{"compound": "RuPt4Zn", "space_group": "P4/mmm", "method": "DFT-HSE06", "softest optical mode frequency at q = 0 (negative if unstable) [cm⁻¹]": 61.64}
{"compound": "Bi2ScS4Cl", "space_group": "C2/m", "method": "DFT-PBEsol", "direction-averaged hole mass mh (harmonic mean) [m₀]": 0.624, "polycrystalline shear modulus in the Voigt-Reuss-Hill approximation [GPa]": 31.94, "E_Hill [GPa]": 79.84, "polycrystalline Poisson's ratio ν (Hill average)": 0.250, "vL (polycrystal) [km/s]": 4.044}
{"compound": "Sn2SiSe3S", "space_group": "Cm", "system": "Cm-ordered, unlike-pair fraction 39%", "method": "MACE-MPA-0 (machine-learned potential)", "atomic volume [A^3/atom]": 32.0}
{"compound": "FeCoPt2Ni4", "space_group": "P-4m2", "method": "DFT-PBEsol", "average DOS within approximately ±0.4 eV of the Fermi level [states/eV per atom]": 1.198, "spin polarization P close to the Fermi level [%]": -44.27, "largest on-site spin moment [μ_B]": 2.872}
{"compound": "ordered Ga0.8Al0.2P", "space_group": "R3m", "system": "under biaxial strain of +1.6% in the (0001) plane", "method": "DFT (LDA)", "direction-averaged hole mass mh (harmonic mean) [m₀]": 0.216}
{"compound": "Na2MgTiS4", "space_group": "I-42m", "method": "DFT-r2SCAN", "effective mass of electrons [m₀]": 1.41}
{"compound": "Fe3CoNi12", "space_group": "P4/mmm", "method": "DFT-PBEsol", "bulk modulus B0 [GPa]": 229}
{"compound": "C4N5S3", "space_group": "P-1", "system": "at 1 GPa", "method": "DFT-r2SCAN", "average DOS within approximately ±0.4 eV of the Fermi level [states/eV per atom]": 0.171}